BEEF-vdW gives Mo2Co (I4/mcm) (-0.75% uniaxial strain along [110]) a density of states within about 0.2 eV of the Fermi energy of 1.129 states/eV per atom.
r²SCAN gives BaCaAl4Se4Te4 (No. 21) a longest Al–X distance (X = first-shell neighbor) of 2.655 angstrom.
PET-MAD-S 1.6 (machine-learned potential) gives Au4SrAs2 (No. 166) (remark: without LO-TO splitting) an ω_max(Γ) of 142 cm-1.
PET-OMat-S (machine-learned potential) predicts that TiCuB (No. 166) has a minimum optical phonon frequency ω_min at the Γ point (imaginary modes negative) of 98.21 cm-1.
HSE predicts that B2SbAs (No. 115) has a theoretical bandgap energy of 1.16 eV.
GGA-PBEsol gives Rb3K2LiAs2 (No. 166) a second-order elastic constant C33 of 34.50 GPa, a second-order elastic constant C44 of 3.96 GPa, a Voigt-Reuss-Hill Poisson ratio ν_VRH of 0.288, a longitudinal wave speed c_L in a polycrystal of 2.830 km/s, a polycrystalline transverse sound velocity of 1.545 km/s and a θ_D^el of 159.2 K.
HSE12s predicts that MnFe8Pt3Pd4 (No. 99) has a cell volume per atom of 15.0 Å³/atom.
HSE gives AgCu3Bi3 (I4mm) a theoretical bandgap energy of 0.00 eV.
r²SCAN gives Co2TiSi2 (No. 139) a theoretical bandgap energy of 0.00 eV.
MACE-MPA-0 (machine-learned potential) gives TaPt6Sb (No. 123) a second-order elastic constant C44 of 12.63 GPa, a Voigt-Reuss-Hill Poisson ratio ν_VRH of 0.437, a longitudinal wave speed c_L in a polycrystal of 3.626 km/s, a polycrystalline transverse sound velocity of 1.210 km/s and a θ_D^el of 160.2 K.
WC gives AuInGeS4 (No. 82) a cell volume per atom of 23.4 Å³/atom.
GGA-PBEsol gives ScCr2AlO6 (No. 146) (remark: without LO-TO splitting) an ω_max(Γ) of 652 cm-1.
HSE predicts that Ba4Zn6TlSiSn8 (I-42m) has a formation energy of -0.39 eV/atom.
PET-OMAD-S (machine-learned potential) predicts that Ca3Au2AgAl3 (No. 189) has a bulk modulus K of 66 GPa.
SevenNet-0 (machine-learned potential) gives Zr2VN3 (No. 71) (+1% uniaxial strain along [100], other dimensions held) a strain energy of 1.434 meV/atom and a longitudinal stress in uniaxial tension (+) or compression (−) of 4.036 GPa.
rigid-ion Morse (force field) predicts that zinc orthosilicate (No. 122) (-3% uniaxial strain along [001], other dimensions held) has a strain energy of 6.758 meV/atom and a longitudinal stress in uniaxial tension (+) or compression (−) of -6.484 GPa.
HSE predicts that monoclinic tungstia (No. 14) (+1.5% shear strain between [010] and [001]) has a hole eff. mass (directional harmonic avg.) of 1.602 mₑ and a strain energy of 2.470 meV/atom.
PET-MAD-S 1.6 (machine-learned potential) gives BaCaBiF (P4/nmm) a minimum optical phonon frequency ω_min at the Γ point (imaginary modes negative) of 45.84 cm-1.
GGA-PBEsol gives Al3Mo2Cu (No. 123) (+2% biaxial strain in the (001) plane) a cell volume per atom of 15.0 Å³/atom.
SevenNet-l3i5 (machine-learned potential) predicts that Pt2Fe5Pd3 (No. 10) has a formation energy of -0.19 eV/atom.
PBEsol+D3(BJ) predicts that Ga7AlTeSe7 (No. 156) has a hole eff. mass (directional harmonic avg.) of 0.266 mₑ.
r²SCAN predicts that CuScSeTe (No. 160) (-3% uniaxial strain along [11-20]) has an a-axis lattice constant of 4.357 angstrom, a unit cell dimension c of 20.07 angstrom, a mass density of 4.867 g/cm³, a mean NN distance of 2.567 angstrom, a distance from selenium to the closest atom in its first coordination shell of 2.542 angstrom and a longest Se–X distance (X = first-shell neighbor) of 2.643 angstrom.
optB86b-vdW predicts that carbon dioxide (No. 64) has a theoretical bandgap energy of 6.49 eV.
LDA gives Ca2Zr3O8 (C2/m) a theoretical bandgap energy of 3.66 eV.
mBEEF gives Te2SeSO8 (No. 8) a theoretical bandgap energy of 3.36 eV.
r²SCAN gives ZrPt5Co2 (I4/mmm) (spins alternating (001) planes) a cell volume per atom of 14.9 Å³/atom.
PBEsol+DMFT predicts that TaNb2Mo3 (No. 10) (-1.5% biaxial strain in the (001) plane) has a largest screened d-shell local moment in the paramagnetic phase of 0.057 μ_B, a largest instantaneous d-shell magnetic moment of 1.760 μ_B and a quasi-particle mass in units of the bare band mass of 1.077.
PET-OMat-S+D3(BJ) (machine-learned potential) predicts that LiNbRuGe (F-43m) (on the lattice of LiNbRuSi) has an isotropic shear modulus μ (Hill approximation) of 99.38 GPa, a Hill-averaged Young's modulus of 258.3 GPa, a second-order elastic constant C11 of 296.3 GPa, a second-order elastic constant C12 of 174.3 GPa, a second-order elastic constant C44 of 137.8 GPa and a Voigt-Reuss-Hill Poisson ratio ν_VRH of 0.300.
PBEsol+DMFT gives Zr3V2C3N2 (No. 139) a theoretical bandgap energy of 0.00 eV.
HSE gives WNb3C2N2 (No. 156) a density of states within about 0.2 eV of the Fermi energy of 0.187 states/eV per atom, an isotropic shear modulus μ (Hill approximation) of 229.2 GPa, a Hill-averaged Young's modulus of 563.0 GPa, a second-order elastic constant C11 of 641.3 GPa, a second-order elastic constant C12 of 210.5 GPa and a second-order elastic constant C13 of 132.8 GPa.
rSCAN predicts that Sc2NbB6 (No. 191) has a density of states within about 0.2 eV of the Fermi energy of 0.175 states/eV per atom.
GGA-PBEsol predicts that U3Fe2NiAl3 (No. 189) (remark: doubtful) has a theoretical bandgap energy of 0.00 eV.